Formula; Symmetry; Case; Functional; Remark; Solute–vacancy binding enthalpy at 0 K (positive when the pair is bound) [eV]
tetragonal tungsten disilicide; I4/mmm, No. 139; gold diffusion by exchange with a vacancy, Si-site substitutional–vacancy pair, vacancy also on the Si site; DFT-r2SCAN; "not checked against measurements; may not be converged with the cell's size"; -0.26
CoSi2; Fm-3m; Sn migration by the vacancy mechanism, on Si's site, paired with a vacancy of Si; PBEsol on r2SCAN geometries; "not checked against measurements; a structure wasn't relaxed in its final electronic state; the host rearranges differently round the pair and the lone vacancy"; 0.39
cubic titanium carbide; Fm-3m, No. 225; ruthenium diffusion by exchange with a vacancy, Ti-site substitutional–vacancy pair, vacancy also on the Ti site; RPBE on r2SCAN geometries; not checked against measurements; 0.69
cubic nickel monoaluminide; Pm-3m, No. 221; germanium diffusion by exchange with a vacancy, Ni-site substitutional–vacancy pair, vacancy also on the Ni site; optB86b-vdW on r2SCAN geometries; not checked against measurements; 0.12
hexagonal titanium diboride; P6/mmm, No. 191; molybdenum diffusion by exchange with a vacancy, Ti-site substitutional–vacancy pair, vacancy also on the Ti site; optB86b-vdW on r2SCAN geometries; "not checked against measurements; may not be converged with the cell's size"; 0.51
cubic scandium trialuminide; Pm-3m, No. 221; silver diffusion by exchange with a vacancy, Al-site substitutional–vacancy pair, vacancy also on the Al site; optB86b-vdW on r2SCAN geometries; not checked against measurements; -0.09
orthorhombic titanium disilicide; Fddd, No. 70; ruthenium diffusion by exchange with a vacancy, replacing titanium, with a titanium-site vacancy as its partner, axes labelled in order of increasing length a, b, c; RPBE on r2SCAN geometries; not checked against measurements; 0.36
cubic ruthenium aluminide; Pm-3m, No. 221; copper diffusion by exchange with a vacancy, Ru-site substitutional–vacancy pair, vacancy also on the Ru site; PBEsol on r2SCAN geometries; not checked against measurements; 0.20
cubic hafnium nitride; Fm-3m, No. 225; gold diffusion by exchange with a vacancy, Hf-site substitutional–vacancy pair, vacancy also on the Hf site; RPBE on r2SCAN geometries; not checked against measurements; 1.00
tetragonal molybdenum disilicide; I4/mmm, No. 139; ruthenium diffusion by exchange with a vacancy, Mo-site substitutional–vacancy pair, vacancy also on the Mo site; RPBE on r2SCAN geometries; "not checked against measurements; may not be converged with the cell's size"; 0.22
hexagonal pentatitanium trisilicide; P6_3/mcm, No. 193; silver diffusion by exchange with a vacancy, Ti-site substitutional–vacancy pair, vacancy also on the Ti site; DFT-r2SCAN; not checked against measurements; 0.23
tetragonal titanium trialuminide; I4/mmm, No. 139; magnesium diffusion by exchange with a vacancy, Al-site substitutional–vacancy pair, vacancy also on the Al site; RPBE on r2SCAN geometries; "not checked against measurements; the host rearranges differently round the pair and the lone vacancy"; 0.37